First-principles data

r2SCAN+rVV10 predicts that SnCdN2 (space group Pna2_1, orthorhombic) has a V/N of 15.5 A^3/atom. Boltzmann equation in PET-MAD, on a structure that the potential relaxed and DFT didn't gives ordered CsW1.5Mo1.5Se3 (space group P-6, hexagonal) (temperature: 300) a direction-averaged lattice thermal conductivity at 300 K from the phonon BTE with a machine-learning interatomic potential of 1.87 W m⁻¹ K⁻¹, a lattice contribution to the thermal conductivity at 300 K, maximum over all directions (Boltzmann transport, machine-learnt potential) of 4.71 W m⁻¹ K⁻¹, a lowest principal lattice thermal conductivity (LTC) at 300 K from a phonon BTE calculation with a machine learning potential (MLP) of 0.45 W m⁻¹ K⁻¹, an anisotropy factor κ_lat(max)/κ_lat(min) at T = 300 K from the BTE with MLIP force constants of 10.39, an orientation-averaged phonon thermal conductivity at 300 K excluding phonon-isotope scattering (BTE with MLIP force constants) of 1.92 W m⁻¹ K⁻¹ and an avg. phonon linewidth/frequency (300 K, BTE, ML potential) of 1.83 %.